Computed values

a-InGaZnO₄ at a low density of 5.53 g/cm³, O atom (bonded to 1 In, 1 Ga and 1 Zn at 1.85 to 2.17 Å), quenched sample no. 1, free of defects by HSE06 on r2SCAN geometries (remark: such values missed their lab check; a learned potential made the glass) → ¹⁷O quadrupolar coupling constant C_Q 3.96 MHz
amorphous In-Ga-O with In:Ga = 1:5, O atom (bonded to 3 Ga; 2.59 Å from the defect) at an O vacancy holding one H (charge +1; as H on metal; the missing O was bonded to 3 Ga; nearest metals Ga at 1.9 Å, Ga at 2.1 Å, Ga at 2.3 Å, In at 3.0 Å and Ga at 3.4 Å) by LAK on r2SCAN geometries (remark: such values missed their lab check; a learned potential made the glass) → ¹⁷O quadrupolar coupling constant C_Q 5.93 MHz
amorphous In-Ga-Zn oxide (In:Ga:Zn = 4:2:3), O atom (bonded to 3 In and 1 Zn at 1.92 to 2.22 Å), defect-free, quenched sample 5 by HSE06 on r2SCAN geometries (remark: such values missed their lab check; a learned potential made the glass) → ¹⁷O quadrupolar coupling constant C_Q 2.45 MHz
amorphous In-Ga-Zn oxide (In:Ga:Zn = 2:2:1), O atom (bonded to 3 In and 1 Ga; to 2 In and 1 Ga without the defect; 2.52 Å from the defect) at interstitial H (charge -1; as H on metal; nearest metals In at 1.9 Å, In at 2.0 Å, Zn at 2.5 Å, Ga at 2.7 Å and Zn at 3.1 Å) by HSE06 on r2SCAN geometries (remark: such values missed their lab check; a learned potential made the glass; usually not the lowest form at this charge; includes a lasting rearrangement of the glass) → ¹⁷O quadrupolar coupling constant C_Q 3.89 MHz
amorphous indium gallium zinc oxide with an atomic ratio of In:Ga:Zn = 1:1:2, O atom (bonded to 2 In and 2 Zn; 3.53 Å from the defect) at an O vacancy holding two H (charge +2; as one H on metal and a hydroxyl; the missing O was bonded to 1 In and 3 Zn; nearest metals Zn at 2.0 Å, Zn at 2.0 Å, In at 2.1 Å, Zn at 2.4 Å and Zn at 3.6 Å) by LAK on r2SCAN geometries (remark: such values missed their lab check; a learned potential made the glass) → ¹⁷O quadrupolar coupling constant C_Q -2.33 MHz
amorphous In-Ga-Zn oxide (In:Ga:Zn = 3:1:2), O atom (bonded to 2 In and 1 Ga; 2.72 Å from the defect) at an O vacancy holding one H (charge -1; as H on metal; the missing O was bonded to 2 In and 1 Ga; nearest metals Ga at 1.8 Å, In at 2.2 Å, In at 2.4 Å, Ga at 3.4 Å and Zn at 3.5 Å) by LAK on r2SCAN geometries (remark: such values missed their lab check; a learned potential made the glass; it may ionize in a larger cell; metals trap two of the electrons, and in HSE06 such forms are almost never as stable as charge +1) → ¹⁷O quadrupolar coupling constant C_Q 4.61 MHz